First-principles data

Hf2ZrS2Se4 [No. 156]
functional: vdW-DF
hole mass (harmonic mean over directions): 0.295 m_e

LT-PtTiGe, uniaxial strain ∥ [001]: +2%, transverse dimensions constant
functional: WC
remark: without LO-TO splitting
highest zone-center phonon frequency: 233 cm⁻¹

Sn3GeS4 [No. 6]
functional: rev-vdW-DF2
hole mass (harmonic mean over directions): 0.426 m_e

Al4P3As [No. 38], ε_biax = -3% in the (010) plane
functional: GFN1-xTB (tight binding)
energy relative to the unstrained cell: 17.07 meV/atom
mean in-plane stress, positive in tension: -4.329 GPa

BSi2P [No. 122], +2.4% [100] uniaxial strain
functional: r2SCAN50
calculated band gap: 2.82 eV

Co4Zn [I4/m]
functional: r2SCAN+SOC
density of states within about 0.2 eV of the Fermi level: 0.703 states/eV per atom
largest spin moment on one atom: 1.798 μB
largest orbital moment on one atom, in size: 0.074 μB

Ag3Pt [No. 221], uniaxial strain ∥ [001]: +2%, transverse dimensions constant
functional: WC
lowest optical phonon at the zone centre (negative if imaginary): 112.2 cm⁻¹

Cd4RbP2As [No. 166], ε_biax = +1.5% in the (0001) plane
functional: r2SCAN meta-GGA
volume: 26.5 Å³ per atom